Calculated properties

monoclinic HfO2 in P21/c, Al on Hf's site next to interstitial F, charge -1, spin 1/2, about C1 symmetry, nucleus: Hf with 7 O at 2.06 to 2.36 Å and 1 F at 2.20 Å, 2.24 Å from the atom with the most spin by r2SCAN on HSE06 geometries (remark: this charge is never the stable one; the isotropic part lacks core polarization) → isotropic hyperfine coupling constant of ¹⁷⁷Hf -12.4 MHz, axial part (A∥ − A$_{iso}$)/2 of the ¹⁷⁷Hf hyperfine tensor 0.55 MHz